Calculated properties

compound	case	theory	q_Bader(Hf) [e]	total Bader charge of the ligands [e]	outward atomic displacement of Hf [Å]	shortest surface bond of the Hf atom [Å]	number of remaining Hf–surface bonds
HfF4(100) with one added HfF4 unit	added Hf atom (originally bonded to 6 F) carrying 2 H (the surface has 2 F fewer), 1.52 nm² cell	r2SCAN+rVV10	2.73	-1.02	-0.89	2.08	5